## a-InGaZnO4 at a low density of 4.75 g/cm³, In atom (neighbours O at 2.06, 2.12, 2.14 and 2.16 Å; nearest metal Zn at 2.89 Å; 1.74 Å from the defect) with the most spin in its sphere at an O vacancy (charge +1; the missing O was bonded to 1 In, 1 Ga and 1 Zn; nearest metals In at 1.7 Å, Zn at 1.9 Å, Ga at 2.7 Å, Zn at 2.9 Å and Zn at 3.6 Å)
DFT-r2SCAN results
remark: a learned potential made the glass; this form is never the stable one in HSE06
l = 0 component of the spin population in the atom's PAW augmentation sphere: 0.070 electrons
p component of the local spin magnetization in the PAW sphere: 0.067 electrons
d-projected spin population within the atomic PAW sphere: 0.015 electrons